Calculated properties

* Mg2YAg in Cmcm: optB88-vdW density of states within about 0.4 eV of the Fermi level 0.619 states/eV per atom
* trigonal TiP₂O₆F₂ in P3̄: r²SCAN+D3(BJ) volume 12.8 Å³ per atom
* Pt2SSe3 in Pm: HSE06+D3 theoretical smallest direct gap 0.725 eV
* tetragonal V₃W₃N₄ in P4mm, (110) surface plane, 4.1 Å film: r2SCAN surface energy 1.60 J/m²